ZrSc7Bi4 (space group I-42m), on the lattice of ZrSc7Sb4 by DFT-PBEsol -> calculated E_gap 0.00 eV
ZrSnO4 (space group I-4m2), +1.6% biaxial strain in the (001) plane by DFT-r2SCAN -> a 4.037 angstrom, length of lattice vector c 10.54 angstrom, mass per unit volume 5.297 g cm⁻³, mean nearest-neighbor separation 2.082 angstrom, d_min(Zr–first shell) 2.091 angstrom, distance from Zr to its farthest first-shell neighbor 2.156 angstrom
Lu2CoNi3 (space group R-3m) by PET-OMat-S (machine-learned potential) -> V/N 14.5 Å³ per atom
Li2CdI4 (space group C2/m) by DFT-r2SCAN -> V/N 34.5 Å³ per atom
Zr2TiCo6Sn3 (space group Immm) by PBEsol+SOC -> magnetic moment 0.50 μB/atom
LiTlBr2 (space group Cmcm) by DFT-r2SCAN -> enthalpy of formation -1.44 eV per atom
HgZn3TeSe3 (space group Pm) by DFT-PBEsol (remark: doubtful) -> direction-averaged hole mass mh (harmonic mean) 0.117 m_e
Mg3Pt2Ag (space group P4/mmm) by DFT-PBEsol (remark: without LO-TO splitting) -> highest phonon wavenumber at q = 0 (without LO–TO splitting) 318 cm^-1
Rh4Ni (space group Immm) by DFT-PBEsol -> enthalpy of formation 0.03 eV per atom
CsAuZnSe2 (space group Cmme) by DFT-PBEsol (remark: doubtful) -> effective mass of electrons 0.29 m_e
Nb3Te2 (space group I4/mmm) by rev-vdW-DF2 -> electronic DOS in a window of about ±0.2 eV centered on the Fermi energy 0.489 states/eV per atom
BaGa4Al3 (space group P4/mmm) by AM05 -> V/N 21.1 Å³ per atom